DFT results

scandium oxide ScO in P63/mmc | MS-B86bl | electronic density of states near the Fermi level (within about 0.4 eV) 0.317 states/eV per atom
InSeF in C2/m, sheet, 2 layers | HSEsol | IP 6.73 eV
LiCaMgSiN3 in C2/m, S substituting for N (4-fold site), 1 in 12 | TM | net μ_spin per cell 0.997 μB | largest atomic spin magnetic moment 0.059 μB
Ag-In compound Ag4In5 in C2/m | DFT (LDA) (remark: doubtful: it includes the strain energy of another functional's geometry) | E_form 0.01 eV atom⁻¹